Simulation summary

[HSE06+BSE] SrCaY₄O₈ (F4̄3m): refractive index n at 589 nm with electron-hole interaction = 1.985
[DFT (PBEsol)] LiGaSTe (Cc): lowest optical phonon frequency at Γ (imaginary shown as negative) = 59.95 1/cm, mean electronic dielectric constant ε∞ = 6.597, isotropically averaged refractive index n(λ → ∞) = 2.568
[hybrid DFT (HSE06)] Ir3P2 (P-4m2): electronic DOS in a window of about ±0.2 eV centered on the Fermi energy = 0.472 states/eV per atom
[MGGAC] In4AlP4Sb (Imm2), at 1 GPa: strong-absorption edge at α = 10 × 10⁴ cm⁻¹ = 2.996 eV, power reflection coefficient at 589 nm = 27.49 %, optical constant n at 589 nm = 3.199, optical constant n at 193 nm = 1.535, extinction coefficient κ (λ = 193 nm) = 2.528
[hybrid DFT (HSE06)] KInMo₂O₈ (P3̄m1): calculated band gap Eg = 5.80 eV
[DSH] Zn4Si3GeO12 (P-1), at 10 GPa: calculated band gap Eg = 7.01 eV
[hybrid DFT (HSE06)] V2NbGa2 (P4/mbm), -2.4% uniaxial strain along [110]: electronic DOS in a window of about ±0.2 eV centered on the Fermi energy = 0.359 states/eV per atom, energy relative to the unstrained structure = 6.824 meV atom⁻¹, axial stress under uniaxial loading (tensile positive) = -6.246 GPa
[r2SCAN+D3(BJ)] C₂H₁₂Ga₂N₂ (P2₁/c), at 2 GPa (remark: without LO-TO splitting): highest optical phonon frequency at Γ = 3427 1/cm
[SOGGA11] SnGe₁₄Si (R3m) (remark: doubtful: it includes the strain energy of another functional's geometry): formation energy from the elements = 0.03 eV per atom
[MS-PBEl] BaRuPF (P4/nmm), +2% uniaxial strain along [100], other dimensions held: electronic DOS in a window of about ±0.2 eV centered on the Fermi energy = 0.288 states/eV per atom
[HLE17] Au₂AlGaSe₄ (I4̄): mh* (harmonic average over directions) = 0.235 m_0, median photon energy hν for optical transitions = 4.478 eV
[DFT (r2SCAN)] Pt₅Ag₃ (Amm2), -0.5% biaxial strain in the (001) plane: longest Ag–X distance (X = first-shell neighbor) = 2.964 Å, strain component in the direction normal to (001) = 0.572 %
[hybrid DFT (HSE06)] HfZrTi2O8 (P-42m): calculated minimum direct energy gap = 4.042 eV, median photon energy hν for optical transitions = 8.695 eV
[hybrid DFT (HSE06)] In₅AlP₂As₄ (P4mm), -1% uniaxial strain along [110]: calculated band gap Eg = 0.00 eV
[SOGGA11] Hf₂Zr₂C₃O (R3̄m), at 5 GPa: calculated band gap Eg = 0.00 eV
[DFT (r2SCAN)] MgZn₂HgSe₄ (I4̄): cell volume per atom = 25.1 Å3/atom
[hybrid DFT (HSE06)] Ti₂Fe₂Rh₂GaAl (P4̄m2), +4.5% shear strain between [100] and [001]: calculated band gap Eg = 0.90 eV
[hybrid DFT (HSE06)] NbNi₂Al₈ (Immm): calculated band gap Eg = 0.00 eV
[hybrid DFT (HSE06)] Ba₂CdAs₂ (Ibam), +1.5% shear strain between [001] and [010]: calculated band gap Eg = 1.31 eV
[r2SCAN+rVV10] TiNi₅Cu₂ (I4/mmm), -0.8% biaxial strain in the (001) plane: cell volume per atom = 11.0 Å3/atom
[DFT (r2SCAN)] YCuZnGe2 (I4mm): ρ = 6.768 g/cm^3, average distance from each atom to its closest neighbor = 2.534 Å, lattice parameter a = 4.252 Å, lattice parameter c = 9.857 Å, average distance from the Ge site to its 8 nearest neighbors = 2.751 Å
[PET-OMat-S (machine-learned potential)] MgCdSn₂O₄ (Cmmm): Voigt–Reuss–Hill shear modulus = 33.39 GPa, aggregate Young's modulus Y (VRH) = 89.27 GPa, νH = 0.337, longitudinal wave velocity of the polycrystalline aggregate = 4.646 km/s, transverse acoustic velocity vT in polycrystalline form = 2.305 km/s, Debye temperature from elastic constants = 316.1 K
[EAM (force field)] Mo₂W₂PdPt₇ (Pmm2), -0.75% biaxial strain in the (001) plane: cell volume per atom = 15.7 Å3/atom
[DFT (r2SCAN)] Ta₃Nb₂Ni (Cmmm), on the lattice of Ta3V2Ni: average distance from each atom to its closest neighbor = 2.617 Å, average distance from the Nb site to its 14 nearest neighbors = 2.894 Å
[DFT (LDA)] Li₂CN₂ (I4/mmm): lowest optical phonon frequency at Γ (imaginary shown as negative) = 294.6 1/cm, mean electronic dielectric constant ε∞ = 2.835, isotropically averaged refractive index n(λ → ∞) = 1.684, birefringence (ne − no) = 0.462
[hybrid DFT (HSE06)] Ba₂CaSe₃ (P3̄m1): cell volume per atom = 32.8 Å3/atom
[PET-OMAD-S (machine-learned potential)] NbRuIrCu (Pmmm): formation energy from the elements = -0.22 eV per atom
[vdW-DF2] AgBiSiSe₄ (P1) (remark: doubtful: it includes the strain energy of another functional's geometry): energy difference ΔE with respect to the I4̄ ordered configuration = 23.86 meV atom⁻¹
[DFT (PBEsol)] HfFeCoSi (P4222): magnetic moment per atom = 0.21 μB per atom
[r2SCAN+D3(BJ)] α-V2O5 (Pmmn) (remark: doubtful): mh* (harmonic average over directions) = 2.497 m_0
[hybrid DFT (HSE06)] RhSn₂ (Fm3̄m) (remark: without LO-TO splitting): highest optical phonon frequency at Γ = 165 1/cm
[MACE-MPA-0 (machine-learned potential)] TiTaCo₄Ag₂ (P4̄m2): cell volume per atom = 13.6 Å3/atom